Simulation summary

1. a-SiO2 slab with 4.1 surface OH per nm², reaction O-[C4H12NSi]* + CoCp2 → O-Co(C5H5)* + [C4H12NSi]C5H5 (CoCp2 = bis(cyclopentadienyl)cobalt) at a full inhibitor layer of bis(dimethylamino)dimethylsilane (bound by SiMe2(NMe2)2 + H* → SiC4H12N* + C2H7N; 2.1 per nm²), 1.45 nm² supercell, gas pressure 10 Pa: transition-state theory on rev-vdW-DF2//r²SCAN+rVV10 (remark: not checked against measurements; from a constrained structure, not a true saddle; its electronic state is in doubt; one patch of a glass that a learned potential made; the final products' energy is unknown; the slab has a lower form; with estimated vibrations) log₁₀ of the net reaction rate per surface site (s⁻¹) at 150 °C, side reactions ignored -46.9, log₁₀ of the net reaction rate per surface site (s⁻¹) at 250 °C, side reactions ignored -38.1, log₁₀ of the net reaction rate per surface site (s⁻¹) at 350 °C, side reactions ignored -32.1
2. bare ruthenium(0001), reaction Hf(NMe2)4 → C8H23HfN4* + H* (by C-H scission; Hf(NMe2)4 = tetrakis(dimethylamido)hafnium) at a full inhibitor layer of trimethylamine (bound by NMe3 → C3H8N* + ½ H2; 3.2 per nm²), 1.57 nm² supercell, gas pressure 10 Pa: transition-state theory on r²SCAN+rVV10 (remark: not checked against measurements; assumes that the H is carried off; with estimated vibrations) log₁₀ of the net reaction rate per surface site (s⁻¹) at 150 °C, side reactions ignored -10.8, log₁₀ of the net reaction rate per surface site (s⁻¹) at 250 °C, side reactions ignored -10.1, log₁₀ of the net reaction rate per surface site (s⁻¹) at 350 °C, side reactions ignored -9.5
3. NH2/NH-terminated amorphous Si3N4 (4.3 NH2/nm², 4.3 NH/nm²), reaction [C2F3O2]* + Ru(EtCp)2 → EtCp* + [C2F3O2]Ru(EtCp) (Ru(EtCp)2 = bis(ethylcyclopentadienyl)ruthenium) at a full inhibitor layer of CF3COOH (bound by CF3COOH + NH2* → C2O2F3* + NH3; 3.4 per nm²), 1.16 nm² supercell, gas pressure 10 Pa: transition-state theory on HSE06-D3(BJ)//r²SCAN+rVV10 (remark: not checked against measurements; a structure isn't fully relaxed; from a constrained structure, not a true saddle; its edge-sharing tetrahedra may be unusually reactive; one patch of a glass that a learned potential made; other bonds change too; the final products' energy is unknown; the slab has a lower form; with estimated vibrations) log₁₀ of the net reaction rate per surface site (s⁻¹) at 150 °C, side reactions ignored -71.5, log₁₀ of the net reaction rate per surface site (s⁻¹) at 250 °C, side reactions ignored -58.1, log₁₀ of the net reaction rate per surface site (s⁻¹) at 350 °C, side reactions ignored -49.0